crystal & space group & system & experiment & functional & remark & result \\
\hline
Ta$_{2}$AsP & Imm2 & +1% uniaxial strain along [010] & - & PBE & - & maximum distance from Ta to its first-shell neighbors 2.630 Å; avg. transverse strain ε$_{T}$ -0.361 % \\
SnSi$_{5}$ & Amm2 & - & - & GFN1-xTB (tight binding) & - & V/N 23.4 Å3/atom \\
ZrWSi2 & Pmmm & - & - & PBEsol & doubtful: the k-mesh, or the interpolation on it, may be too coarse & D(E) averaged from about 0.2 eV below to about 0.2 eV above E$_{F}$ 0.553 states/eV per atom \\
Ga$_{6}$P$_{5}$As & P$\bar{4}$m2 & -0.5% uniaxial strain along [100] & - & HSE06@PBE & - & calculated band-gap energy 2.05 eV \\
Sn$_{2}$Ge$_{2}$SeTe$_{3}$ & Cm & -2% uniaxial strain along [001] & - & PBE & - & total energy per atom referenced to zero strain 1.223 meV/atom; stress along the uniaxial loading direction (positive for tension) -0.636 GPa \\
Li$_{2}$VO$_{3}$ & Cc & - & - & PBE & - & magnetic moment 0.17 μB per atom \\
YNi$_{4}$As$_{2}$ & P4$_{2}$/mnm & - & - & PBE & - & largest atomic spin magnetic moment 0.000 Bohr magnetons \\
SrAl2TiO6 & R32 & - & - & rigid-ion Morse (force field) & - & lowest zone-center optical phonon frequency (negative if imaginary) -208.6 1/cm \\
SnCO$_{4}$ & I$\bar{4}$ & - & - & revPBE & - & V/N 13.4 Å3/atom \\
antifluorite Mg$_{2}$Ge & - & - & - & LDA & - & V/N 21.3 Å3/atom \\
Ba$_{3}$MnGe$_{5}$O$_{14}$ & P321 & - & - & PBE+U & - & ΔE$_{f}$ -2.52 eV per atom \\
Sn$_{4}$S$_{5}$Se$_{3}$ & Pm & Pm order with 54% unlike pairs & - & r2SCAN+D3(BJ) & - & relative energy vs. the Pm ordering with 50% heteroatomic pairs 0.647 meV/atom \\
RhCo & R$\bar{3}$m & - & - & MS2 & - & magnetic moment 1.21 μB per atom \\
α-PbO2-type TiO$_{2}$ & - & -1.5% biaxial strain in the (010) plane & unstrained TiO2 (anatase, I41/amd): electron mass 1 m_e (smallest effective mass, slightly oxygen-deficient) & mBJ & doubtful & electron effective mass m* 1.61 m₀ \\
Zn4GeSiO8 & I-4 & +1.5% uniaxial strain along [100] & - & PBEsol & doubtful & hole conductivity effective mass (directional harmonic mean) 3.106 m₀ \\
HfNbN$_{2}$ & P4/mmm & - & - & PBE & - & V/N 11.2 Å3/atom \\